{"compound": "ordered YIn₀.₅Al₀.₅O₃", "space_group": "R3", "method": "DFT-PBE", "remark": "doubtful", "hole mass (harmonic mean over directions) [m_e]": 2.229}